Task: estimate the r2SCAN+rVV10 result for Li$_2$AgSbSe$_4$ in I$\bar{4}$.
Answer: electron density of states mass 0.52 m_e, effective density of conduction states at 300 K 9.5e+18 per cm³, distance to the next conduction band 1.37 eV, hole mass 1.1 m_e, hole density of states mass 2.7 m_e and effective density of valence states at 300 K 1.1e+20 per cm³

Q: What does r2SCAN give for Hf$_2$VCo$_3$ in R$\bar{3}$m?
A: The calculated band gap with spin-orbit coupling is 0.00 eV.

Q: What does r2SCAN+rVV10 give for C$_3$H$_6$KNO$_5$ in P2$_1$/c?
A: The electrons per atom (filled shells, K 3p) is 6.0, the band centre from the valence band top (filled shells, K 3p) is -11.01 eV, the electrons per atom (filled shells, C 2p) is 2.2, the band centre from the valence band top (filled shells, C 2p) is -5.31 eV, the electrons per atom (filled shells, O 2p) is 4.8 and the band centre from the valence band top (filled shells, O 2p) is -3.16 eV.

Task: estimate the r2SCAN+rVV10 result for Cs2TiBr4F2 in C2/m.
Answer: nearest neighbours (Ti–F) 1.83 Å, nearest neighbours (Ti–Br) 2.54 Å and nearest neighbours (Cs–F) 3.07 Å